First-principles data

Compound	System	Functional	Remark	Result
substrate-free ZrO2 film 6 cation layers thick, cut parallel to the (-111) plane of the monoclinic P21/c crystal	with 2 H2O taken up on each face, doped with 1 La for Zr and 1 interstitial H per 44 Å² cell, dopants in the outermost cation layer	one-shot HSE06 on r²SCAN+rVV10 orbitals and geometries	not checked against measurements; sensitive to the arrangement of H; the k-mesh can miss a band edge	ionisation energy (face near the dopants) 6.66 eV; ionisation energy (far face) 7.33 eV; electron affinity (face near the dopants) 1.28 eV; electron affinity (far face) 1.95 eV; calculated band gap (counting any surface states) 5.38 eV
isolated slab with 6 metal-atom layers built from bulk ferroelectric Pca21 ZrO2 in the (010) orientation	polarization axis c, 2×1 in-plane supercell, no surface passivation, 2 Zr replaced by Al plus 1 O vacancy per 54 Å², substitution in the cation layer nearest the surface	one-shot HSE06 on r²SCAN+rVV10 orbitals and geometries	not checked against measurements; the k-mesh can miss a band edge	ionisation energy (face near the dopants) 8.22 eV; ionisation energy (far face) 8.78 eV; electron affinity (face near the dopants) 2.94 eV; electron affinity (far face) 3.50 eV; calculated band gap (counting any surface states) 5.28 eV
a free-standing (010) film of 6 cation layers cut from polar orthorhombic (Pca21) ZrO2	polar axis c, 2×1 cell, bare, doped with 1 Sr for Zr and 1 O vacancy per 54 Å² cell, dopants in the outermost cation layer	one-shot HSE06 on r²SCAN+rVV10 orbitals and geometries	not checked against measurements; the k-mesh can miss a band edge	ionisation energy (face near the dopants) 7.37 eV; ionisation energy (far face) 8.76 eV; electron affinity (face near the dopants) 2.13 eV; electron affinity (far face) 3.53 eV; calculated band gap (counting any surface states) 5.24 eV
isolated slab with 6 metal-atom layers built from bulk ferroelectric Pca21 Hf0.5Zr0.5O2 in the (001) orientation	c-axis polar, Hf and Zr planes alternating, (1×2) cell, 2 OH⁻ adsorbed at the positive polar face and 2 H⁺ at the negative polar face, 1 Ca substituted for Hf and 1 O vacancy in each 53 Å² cell, dopants in the first cation layer of the positive polar face	one-shot HSE06 on r²SCAN+rVV10 orbitals and geometries	not checked against measurements; includes a lasting rearrangement of the host; sensitive to the arrangement of H; the k-mesh can miss a band edge	ionisation energy (polarization's positive face) 8.03 eV; ionisation energy (polarization's negative face) 6.23 eV; electron affinity (polarization's positive face) 3.11 eV; electron affinity (polarization's negative face) 1.31 eV; calculated band gap (counting any surface states) 4.92 eV
β-Ga2O3(100) slab in vacuum (6 cation layers, bulk space group C2/m)	Miller indices w.r.t. a = 12.2, b = 3.0, c = 5.8 Å, 2 by 1 supercell, clean, 1 Sc_Ga per 35 Å², dopants in the middle of the film	r²SCAN+rVV10	not checked against measurements; the k-mesh can miss a band edge	ionisation energy (face with the higher vacuum level) 7.35 eV; ionisation energy (face with the lower vacuum level) 7.19 eV; electron affinity (face with the higher vacuum level) 4.50 eV; electron affinity (face with the lower vacuum level) 4.34 eV; calculated band gap (counting any surface states) 2.85 eV
isolated slab with 6 metal-atom layers built from bulk ferroelectric Pca21 Hf0.5Zr0.5O2 in the (111) orientation	c-axis polar, Hf and Zr planes alternating, (1×2) cell, 2 OH⁻ adsorbed at the positive polar face and 2 H⁺ at the negative polar face, 2 Y substituted for Hf and 1 O vacancy in each 91 Å² cell, dopants in the first cation layer of the positive polar face	one-shot HSE06 on r²SCAN+rVV10 orbitals and geometries	not checked against measurements; includes a lasting rearrangement of the host; sensitive to the arrangement of H; the k-mesh can miss a band edge	ionisation energy (polarization's positive face) 7.44 eV; ionisation energy (polarization's negative face) 7.03 eV; electron affinity (polarization's positive face) 1.82 eV; electron affinity (polarization's negative face) 1.41 eV; calculated band gap (counting any surface states) 5.62 eV
freestanding ZrO2 membrane with (100) faces and 6 cation layers, derived from the centrosymmetric Pbcn polymorph	(a, b, c) = (5.0, 5.6, 5.2) Å for indexing, 2:1 F-for-O exchange on both faces, 1 O replaced per face per 29 Å² cell	r²SCAN+rVV10	not checked against measurements; the Pbcn crystal isn't quite a minimum; the k-mesh can miss a band edge	ionisation energy (mean of both faces) 8.77 eV; electron affinity (mean of both faces) 4.20 eV; calculated band gap (counting any surface states) 4.58 eV
substrate-free HfO2 film 6 cation layers thick, cut parallel to the (001) plane of the monoclinic P21/c crystal	2×1 cell with bare faces: 1 Y substituted for Hf, 1 H_i, 53 Å² cell, dopants in the central layers	one-shot HSE06 on r²SCAN+rVV10 orbitals and geometries	not checked against measurements; the k-mesh can miss a band edge	ionisation energy (face with the higher vacuum level) 8.17 eV; ionisation energy (face with the lower vacuum level) 7.89 eV; electron affinity (face with the higher vacuum level) 2.99 eV; electron affinity (face with the lower vacuum level) 2.72 eV; calculated band gap (counting any surface states) 5.17 eV